First-principles data

DFT-r2SCAN run on a-InGaZnO₄ cooled at a rate of 270 × 10¹² K/s, In atom (neighbours O at 2.12, 2.17, 2.38, 2.42 and 2.47 Å; nearest metal Ga at 3.01 Å; 2.26 Å from the defect) with the most spin in its sphere at an O vacancy holding one H (charge 0; as H on metal; the missing O was bonded to 2 In, 1 Ga and 1 Zn; nearest metals In at 2.1 Å, Zn at 2.2 Å, In at 2.3 Å, Ga at 3.2 Å and Ga at 3.4 Å) (remark: not checked against measurements; a learned potential made the glass; it may ionize in a larger cell; this method's Ga and In couplings were 30 to 70% too small in two measured radicals; the isotropic part lacks core polarization; this form is never the stable one in HSE06) finished: isotropic ¹¹⁵In hyperfine coupling = 6828 MHz, principal ¹¹⁵In hyperfine value (smallest in size) = 6763 MHz, principal ¹¹⁵In hyperfine value (middle in size) = 6766 MHz, principal ¹¹⁵In hyperfine value (largest in size) = 6955 MHz